First-principles data

formula; space group; system; functional; remark; result
CsNaSn2; I41/acd; -; r2SCAN meta-GGA; -; E_f -0.31 eV atom⁻¹
CsScCl3; P63/mmc; -; r2SCAN meta-GGA; -; "maximum magnetic moment on an individual atom 0.31 Bohr magnetons; magnetic polarization J 0.00 T; modulus of the electron spin polarization P(EF) 0.0 %; energy gain of the FM state over the most stable alternative spin configuration -13 meV per magnetic atom"
Mn5Ga2Cl12; Pm; -; r2SCAN+U+rVV10; -; calculated energy gap 2.48 eV
Ag2ScCrO4; R-3m; -; r2SCAN+U; the magnetic order is undecided; magnetic moment per atom 0.38 μB per atom
ReGa2Ge; P42/mnm; -; DFT (PBE); -; calculated lowest direct bandgap 0.29 eV
KFe2Mo2O10H3; C2/m; -; a study of an altermagnet's splitting in HSE06 (with r2SCAN+U's k-mesh correction); -; average altermagnetic spin splitting (HSE06) 0.050 eV
Zr2Ru6B; Fm-3m; -; r2SCAN meta-GGA; -; magnetic moment per atom 0.00 μB per atom
Hf3Sn; Pm-3m; -; r2SCAN meta-GGA; -; calculated energy gap 0.00 eV
La2Cu2O5; Pbam; -; DFT (PBE); -; calculated lowest direct bandgap 0.43 eV
CoCrF6; I4/m; start: HSE06; DFT (HSE06); -; HSE06 starting-point band gap for G0W0 2.68 eV
GdTi2B6; Pmma; -; DFT (PBE); -; calculated energy gap 0.00 eV
Zr3Ti5Mo; P-62m; -; r2SCAN meta-GGA; -; magnetic moment per atom 0.01 μB per atom
CuCoSc2O6; R3; -; r2SCAN+rVV10; -; E_f -2.40 eV atom⁻¹
Mg2Ti3F15; P2/m; -; r2SCAN meta-GGA; -; E_f -3.70 eV atom⁻¹
LiBeAlN2; P21/c; -; r2SCAN meta-GGA; -; calculated energy gap 4.14 eV
Na2MgBeN2; Cmc21; -; DFT (PBE); -; "density 2.07 g cm⁻³; formation energy with respect to competing phases 201 meV/atom; cohesive energy (E_coh) 3.33 eV atom⁻¹"